Computed values

## Zr2TiN (space group Immm), (100) slab, 6.6 Å film
r²SCAN results
calculated band gap: 0.00 eV

## GdScO3 (gadolinium scandate) (space group Pnma), Gd-site Er, 1 in 8
HSE06 results
remark: doubtful
calculated maximum gap around the Fermi energy: 5.711 eV

## Y5N (space group R-3m), (11-20) surface, 5.2 Å film
GGA-PBEsol results
near-Fermi-level density of states (DOS, window half-width ≈ 0.2 eV): 1.718 states/eV per atom

## Sc2RhGeSi (space group C2/m), (010) slab, 8.0 Å film
HSE06 results
near-Fermi-level density of states (DOS, window half-width ≈ 0.2 eV): 0.584 states/eV per atom